r2SCAN+rVV10 gives MoTe2 (P21/m) a density of 7.46 g/cm³, an energy above competing phases of 15 meV/atom, a cohesive energy of 3.96 eV/atom and a states at Fermi level of 0.21 per eV per atom. In experiments on it, the density is 7.67 g/cm³ (β, monoclinic). In experiments on MoTe2 (P63/mmc), the cohesive energy is 4.05 eV per atom (heats of formation).
r2SCAN+rVV10 gives hexagonal intermetallic CsPd3Pb5 (#191) (nonmagnetic calculation) a density of 9.80 g/cm³, a cohesive energy of 3.54 eV/atom and a states at Fermi level of 0.74 per eV per atom.
r2SCAN meta-GGA predicts that tetragonal LaNi2Ge2 (lanthanum nickel germanide) (#139) has a density of 7.70 g/cm³, an energy above competing phases of -25 meV/atom, a cohesive energy of 4.90 eV/atom and a states at Fermi level of 0.79 per eV per atom.
r2SCAN+rVV10 predicts that ThRu2Si2 (I4/mmm) has a density of 9.51 g/cm³, an energy above competing phases of -160 meV/atom, a cohesive energy of 6.88 eV/atom and a states at Fermi level of 0.44 per eV per atom.
r2SCAN meta-GGA gives hexagonal VCrSi4 (vanadium chromium silicide) (#181) a density of 4.93 g/cm³, an energy above competing phases of 20 meV/atom, a cohesive energy of 4.82 eV/atom and a states at Fermi level of 0.30 per eV per atom.
r2SCAN meta-GGA predicts that tetragonal intermetallic UAu2Pb (#123) has a density of 14.77 g/cm³, an energy above competing phases of 122 meV/atom, a cohesive energy of 4.02 eV/atom and a states at Fermi level of 0.55 per eV per atom.
r2SCAN meta-GGA predicts that monoclinic Cu2SnF6 (copper tin fluoride) (#12) has a density of 4.98 g/cm³, an energy above competing phases of 122 meV/atom and a cohesive energy of 3.80 eV/atom.
r2SCAN meta-GGA predicts that spinel magnesium cobaltite has a density of 5.19 g/cm³, an energy above competing phases of -38 meV/atom and a cohesive energy of 5.06 eV/atom.